First-principles data

With HSE06, we obtain for Heusler Ni2HfAl (Fm-3m) (r2SCAN structure) an areal ballistic conductance for transport normal to the (001) plane of 0.659 ×10¹⁵ S/m², an areal ballistic conductance for transport normal to the (110) plane of 0.749 ×10¹⁵ S/m² and an areal ballistic conductance for transport normal to the (111) plane of 0.805 ×10¹⁵ S/m².

Calculations on beta-LiSn (r2SCAN structure) with PBEsol yield an areal ballistic conductance for transport normal to the (001) plane of 0.370 ×10¹⁵ S/m², an areal ballistic conductance for transport normal to the (100) plane of 0.362 ×10¹⁵ S/m², an areal ballistic conductance for transport normal to the (110) plane of 0.383 ×10¹⁵ S/m², an areal ballistic conductance for transport normal to the (101) plane of 0.364 ×10¹⁵ S/m² and an areal ballistic conductance for transport normal to the (111) plane of 0.383 ×10¹⁵ S/m².